DFT results

Calculations on BaCaSe6 (Amm2) with r²SCAN yield a mean nearest-neighbour (NN) distance of calcium for a coordination number of 10 of 3.342 Å.